| Formula | System | Method | Remark | log10 of the ratio of the uptake rate on Cu(111) to that on SiOCH at 150 °C |
|---|---|---|---|---|
| bare Cu(111) versus methylated amorphous SiO2 (a model of SiOCH), with 2.8 Si-CH3 and 1.4 OH per nm² | initial uptake of Si(NCO)4 with no inhibitor, precursor at 10 Pa | transition-state theory on rev-vdW-DF2//r2SCAN+rVV10 (no better than guessing on published processes) | this method missed its lab check on sticking probabilities; first steps on ideal surfaces, not a film's selectivity; one patch of a glass that a learned potential made; the slab may have a lower form; this approach missed its lab check on selectivity; uptake on Cu(111) may be too high | -0.1 |